gaseous AsOF2, name: difluorooxoarsenic
functional: binary-encounter-Bethe (BEB) theory on G0W0 levels//ωB97X-D3(BJ)
remark: not checked against measurements
total ionisation cross section σ_ion for 200 eV electrons: 5.99 Å²
total ionisation cross section σ_ion for 500 eV electrons: 3.84 Å²
total ionisation cross section σ_ion for 1000 eV electrons: 2.42 Å²

gaseous OsO3F2, name: difluorotrioxoosmium
functional: binary-encounter-Bethe (BEB) theory on G0W0 levels//ωB97X-D3(BJ)
remark: not checked against measurements
total ionisation cross section σ_ion for 200 eV electrons: 9.69 Å²
total ionisation cross section σ_ion for 500 eV electrons: 6.32 Å²
total ionisation cross section σ_ion for 1000 eV electrons: 4.00 Å²